{"compound": "a-SiO2 with an OH site density of 4.1 sites/nm²", "system": "reaction O-[C3H9Si]* + Ta(NMe2)5 → O-Ta(NMe2)4* + [C3H9Si]NMe2 (Ta(NMe2)5 = pentakis(dimethylamido)tantalum) at a full inhibitor layer of (dimethylamino)trimethylsilane (bound by SiMe3(NMe2) + H* → SiC3H9* + C2H7N; 2.8 per nm²), at a gas pressure of 10 Pa, in a 1.45 nm² simulation cell", "method": "transition-state theory on ωB97M-V//r2SCAN+rVV10", "remark": "not checked against measurements; from a constrained structure, not a true saddle; one patch of a glass that a learned potential made; the final products' energy is unknown; the slab has a lower form; with estimated vibrations", "log10 of the net rate per site in s⁻¹, ignoring competing reactions (150 °C)": -35.4, "log10 of the net rate per site in s⁻¹, ignoring competing reactions (250 °C)": -29.2, "log10 of the net rate per site in s⁻¹, ignoring competing reactions (350 °C)": -25.0}
{"compound": "Si(001)-(2×1) with SB steps having rebonded edges and H passivation away from the reaction site", "system": "reaction CH3* + H* → CH4(g) (recombinative desorption) at the two atoms of the upper terrace's last dimer (Si-CH3 and Ge-H), periodic surface cell, 4.73 nm²", "method": "HSE06-D3(BJ)//r2SCAN+rVV10 with a CCSD(T) cluster correction", "remark": "r2SCAN+rVV10 missed its lab check on barriers", "activation barrier [eV]": 2.76, "reverse barrier (from the adsorbed products) [eV]": 1.38}
{"compound": "vacancy-compensated Ca-doped Pca2₁ HfO2, Ca on 6.25% of cation sites and vacancies on 3.12% of O sites", "system": "(111) layer strained biaxially by +2%, random alloy modelled by a single Hf30Ca2O62 SQS, no domain walls, long axis as 1 and polarization direction as 3, fluorite taken as the nonpolar reference", "method": "r²SCAN", "remark": "not checked against measurements", "piezoelectric constant e33 [C/m²]": -1.13, "piezoelectric constant e31 [C/m²]": -2.37, "piezoelectric constant e32 [C/m²]": -1.79, "piezoelectric constant e15 [C/m²]": -0.37, "piezoelectric constant e24 [C/m²]": 0.55}
{"compound": "La2Zn17", "space_group": "R-3m", "system": "geometry optimized at the r²SCAN level", "method": "LAK + Boltzmann transport with a constant mean free path", "remark": "not checked against measurements", "transverse orbital magnetoresistance Δρ/ρ (averaged over three axes, with field times mean free path at 100 T nm) [%]": 4.2, "transverse orbital magnetoresistance Δρ/ρ (averaged over three axes, with field times mean free path at 1000 T nm) [%]": 100, "longitudinal orbital magnetoresistance Δρ/ρ (averaged over three axes, with field times mean free path at 100 T nm) [%]": 2.2, "longitudinal orbital magnetoresistance Δρ/ρ (averaged over three axes, with field times mean free path at 1000 T nm) [%]": 28}
{"compound": "Mo(110) (clean surface)", "system": "reaction phenol → C6H5O* + H* (by C-H scission), simulation cell cross-section 1.12 nm²", "method": "optB88-vdW//r2SCAN+rVV10", "remark": "not checked against measurements", "reaction energy (from the separated reactants to the adsorbed products) [eV]": -2.42}
{"compound": "yttrium and tantalum co-doped ZrO2, monoclinic P21/c polymorph, 3.12% and 3.12% of cation sites respectively", "system": "zero external stress, random alloy modelled by one Zr30YTaO64 SQS", "method": "r2SCAN+rVV10", "mean Born effective charge of Y [e]": 3.98, "mean Born effective charge of Zr [e]": 5.30, "mean Born effective charge of Ta [e]": 6.29, "mean Born effective charge of O [e]": -2.65}
{"compound": "the reaction SiHBr* → SiH* + Br* on Si/Ti-terminated C54-TiSi2(131) (axes a < b < c)", "method": "RPBE//rev-vdW-DF2", "activation barrier from the adsorbed reactant [eV]": 0.03}
{"compound": "gaseous MoSCl3", "system": "name: trichlorosulfidomolybdenum", "method": "ωB97M-V//ωB97X-D3(BJ)", "Mo 4d share of the orbital emptied by vertical ionization [%]": 58, "Cl 3p share of the orbital emptied by vertical ionization [%]": 29, "S 3p share of the orbital emptied by vertical ionization [%]": 9, "root-mean-square radius of the orbital emptied by vertical ionization [Å]": 1.7}
{"compound": "layer of adsorbed COD on the Ru(0001) slab", "system": "1.02 nm² cell, cod: 1,5-cyclooctadiene", "method": "rev-vdW-DF2", "work function (3.9 per nm²) [eV]": 3.58, "mean Bader charge per adsorbate (3.9 per nm²) [e]": -0.31}
{"compound": "fluorine adatom layer on the silicon-terminated CoSi2(111) surface", "system": "cell cross-section 1.12 nm^2", "method": "rev-vdW-DF2", "remark": "the surface itself rearranges; lies above a mixture of thinner and denser layers in rev-vdW-DF2; the thin slab's top layer has slid", "work function (9.0 per nm²) [eV]": 6.95, "mean Bader charge per adsorbate (9.0 per nm²) [e]": -0.84, "work function (9.9 per nm²) [eV]": 6.90, "mean Bader charge per adsorbate (9.9 per nm²) [e]": -0.84, "work function (11.7 per nm²) [eV]": 6.96, "mean Bader charge per adsorbate (11.7 per nm²) [e]": -0.83}
{"compound": "monoclinic HfO2", "space_group": "P21/c", "system": "In on Hf's site next to a vacancy of O, on the O site with 3 Hf neighbours at a mean 2.08 Å, net spin 0 μB at charge +1 and 1 μB at charge 0", "method": "HISS", "remark": "one charge is never the lowest (negative U); this method missed its lab check", "transition level above valence band (+1/0) [eV]": 4.47, "transition level below conduction band (+1/0) [eV]": 2.11}
{"compound": "amorphous 1:1:2 indium-gallium-zinc oxide", "system": "Ga atom (bonded to 4 O at 1.80 to 1.86 Å), pristine structure from quench run 5", "method": "LAK on r2SCAN geometries", "remark": "such values missed their lab check; a learned potential made the glass", "quadrupole coupling C_Q of ⁷¹Ga [MHz]": -13.1}